Calculated properties

## the gas-phase reaction Ge(NEt2)2 → Ge(NEt2) + NEt2
ωB97M-V//PBE0-D3(BJ) results
remark: not checked against measurements
bond dissociation energy at 298 K (as an enthalpy): 274.3 kJ mol⁻¹
Gibbs free energy of reaction at 298 K and 1 bar: 215 kJ mol⁻¹
Gibbs free energy of reaction at 500 K and 1 bar: 173 kJ mol⁻¹
Gibbs free energy of reaction at 700 K and 1 bar: 132 kJ mol⁻¹

## AlH2(N(CH3)2) adsorbed on Mo(110)
rev-vdW-DF2 results
remark: this method missed its lab check on binding energies
adsorption Gibbs free energy ΔG_ads(T, p) at T = 200 °C and p = 10 Pa, harmonic approximation: -1.80 eV
adsorption Gibbs free energy ΔG_ads(T, p) at T = 300 °C and p = 10 Pa, harmonic approximation: -1.52 eV
adsorption Gibbs free energy ΔG_ads(T, p) at T = 400 °C and p = 10 Pa, harmonic approximation: -1.24 eV